r2SCAN meta-GGA gives full-Heusler Fe₂VSi a K0 of 209 GPa.
r²SCAN+U, with HSE06's ε∞ gives K₃V₃O₈ [P3̄m1, no. 164] a maximum zone-center phonon frequency with LO-TO splitting of 1011 cm-1 and a static birefringence of 0.729.
r²SCANh gives pseudocubic Si₃P₄ [P4̄3m, no. 215] a calculated minimum direct band gap of 1.17 eV, a ρ of 2.64 g cm⁻³ and a decomposition energy (negative if stable) of 33 meV atom⁻¹.
r2SCAN meta-GGA predicts that In3AlO6 [Ia-3] has a modulus of elasticity in shear of 79 GPa and a Young's modulus of 208 GPa.